ZnGeTe2 [R3m, No. 160] by HSE → formation energy from the elements -0.22 eV/atom
Li4Mg2GaAl [P-4m2, No. 115] by r²SCAN → phonon-limited resistivity at 300 K along the most conductive direction (r2SCAN) 8.61 micro-ohm cm, resistivity anisotropy ρ_max/ρ_min (r2SCAN) 1.16, Ziman resistivity ρe-ph at T = 77 K (r²SCAN) 1.14 micro-ohm cm, r2SCAN relative temperature coefficient of the electron-phonon resistivity, d(ln ρ)/dT, at 300 K 0.387 % per K, Drude relaxation time at 300 K (r2SCAN) 14.3 fs, Drude plasma frequency calculated with r2SCAN 6.15 eV
CuAu2TaTe4 [P3_1, No. 144] by AMSET without the carriers' screening of phonons (r2SCAN's bands fitted to HSE06's, with spin-orbit coupling) → μn at 600 K from AMSET 5 cm²/(V s), maximum n-type power factor at 600 K (AMSET) 5.6 μW/(cm K²), AMSET-predicted Seebeck coefficient α at 600 K for 10¹⁹ cm⁻³ electron doping -506 μV K⁻¹, peak n-type ZT at 600 K with an assumed lattice thermal conductivity 0.30, AMSET electron mobility along the second-best axis at 600 K 4 cm²/(V s), intrinsic electron–polar-phonon scattering rate at 600 K 64.9 per ps
ZrNb2SnH6 [I4/mmm, No. 139] by anisotropic Eliashberg theory in r2SCAN → r2SCAN superconducting critical temperature from the anisotropic Eliashberg equations 5.2 K